Simulation summary

* an N vacancy with added O near the interface of SiO2 on Si3N4, 0.7 Å into the amorphous Si3N4 from interface 1: DFT-r2SCAN (remark: one site in one model; the defect moves or rebonds away from this site; not checked against measurements) passivation reaction energy (negative if exothermic) exchanging atoms with O2 molecules (Fermi level at mid-gap of amorphous Si3N4) -5.29 eV, passivation reaction energy (negative if exothermic) from H2O, releasing H2 (Fermi level at mid-gap of amorphous Si3N4) -2.81 eV
* Langmuir–Hinshelwood step Zn(C2H5)2* + WOF4* → Zn(C2H5)2F* + WOF3* on W(110): r²SCAN+rVV10//rev-vdW-DF2 (remark: the same calculation in rev-vdW-DF2 missed its lab check; only an estimate, as no saddle converged; further bonds break past the saddle) activation barrier from the separately adsorbed reactants 2.35 eV